First-principles data

When orthorhombic AlB2P3 (Imm2) is calculated with PBEsol, the polycrystalline shear modulus in the Voigt-Reuss-Hill approximation is 93.15 GPa, the Young's modulus (Voigt–Reuss–Hill average) is 225.9 GPa, the highest zone-center phonon frequency of the computed cell is 734.2 cm^-1, the excess enthalpy over a mechanical mixture of F-43m BP and F-43m AlP is 176.4 meV atom⁻¹, the Hill-averaged Poisson ratio is 0.213 and the Vickers hardness (empirical model) is 14.07 GPa.
When IrCuAl2 (P4/mmm) is calculated with PET-OMAD-S (machine-learned potential), the polycrystalline shear modulus in the Voigt-Reuss-Hill approximation is 71.98 GPa, the Young's modulus (Voigt–Reuss–Hill average) is 189.1 GPa, the elastic modulus C11 is 246.8 GPa, the elastic modulus C12 is 122.3 GPa, the elastic modulus C13 is 148.9 GPa and the elastic modulus C33 is 193.7 GPa.